HSE06 predicts that KLiMg3O4 (Cm) has an average of the 2 shortest interatomic distances from the K site of 2.802 Å.